First-principles data

Within HSE06, the N-H pair (N(O)–H(i)) in ferroelectric orthorhombic hafnium oxide (in its lowest form at each charge) (remark: not checked against measurements) is found to have a charge-state -2 relaxation volume, Fermi level pinned to the valence band edge of 6.3 Å^3, a ΔV_rel (q = -2, EF = EC) of 3.5 Å^3, a dE_f/dε_∥ ((001) biaxial strain, tension positive, charge state -2, EF = E_VBM) of -68 meV/% and a linear coefficient of E_f(ε) for uniaxial stress in the [100] direction, ε > 0 in tension, charge state -2, εF at the VBM of 36 meV/%.
A S dopant on a Ta site in theta-tantalum nitride was studied in r²SCAN (remark: not checked against measurements), where its relaxation volume ΔV_rel equals 2.3 Å^3, its slope of the defect formation energy versus biaxial strain in the (001) plane (tensile positive) equals -105 meV/% and its strain derivative of the defect formation energy under uniaxial tension along [100] equals -37 meV/%.
The As-B pair (As(Ge)–B(Ge)) in diamond-cubic germanium (in its lowest form at each charge) was studied in r²SCAN, where its relaxation volume ΔV_rel of the 0 charge state equals -21.2 Å^3, its rate of change of formation energy with (001) in-plane biaxial tensile strain at charge 0 equals 124 meV/%, its rate of change of the formation energy with uniaxial-stress tensile strain along [110], q = 0, lowest value over orientations equals 60 meV/% and its strain sensitivity of the defect formation energy under [110] uniaxial tensile stress, signed maximum over orientations (q = 0) equals 61 meV/%.
A Rh dopant on a Si site in zinc blende Si0.5Ge0.5 (F-43m) (an ordered alloy, in its lowest form at each charge) was studied in HSE06 (remark: the same atoms are lower as another defect; the spin is unsure; not checked against measurements), where its charge-state -1 relaxation volume, Fermi level pinned to the valence band edge equals -2.7 Å^3, its ΔV_rel (q = -1, EF = EC) equals 0.1 Å^3, its minimum dE_f/dε over defect orientations for biaxial tensile strain in the (001) plane, q = -1, EF at the VBM equals -64 meV/%, its largest (most positive) strain derivative of the formation energy among defect orientations, (001) biaxial tension, charge state -1, Fermi level at the valence band maximum equals 60 meV/%, its lowest slope of formation energy vs. tensile strain among defect orientations, uniaxial stress along [110], charge -1, Fermi level at the valence band maximum equals -122 meV/% and its strain coefficient of the formation energy (tension positive) for uniaxial loading along [110] with free lateral relaxation, most positive over orientations, charge -1, Fermi level at EV equals 60 meV/%.